| crystal | system | functional | EA [eV] |
|---|---|---|---|
| O3-type CrNaS2 | (11-20) surface, film thickness 7.1 Å | HSEsol | 3.82 |